Simulation summary

According to r²SCAN+rVV10, the band of the bend of OH bonded to Si (mixed with the umbrella of CH3 bonded to Si; the highest in wavenumber of 3 such; one mode per cell) at the reacting site after the step O-H* + SiMe2(NMe2)2 → O-SiMe2(NMe2)* + HNMe2 on α-cristobalite SiO2(101) with a single-silanol density of 4.9 nm⁻² (1.6 nm² supercell) (remark: the product may have lower forms) has a contrib. of named motion to band of 49 %.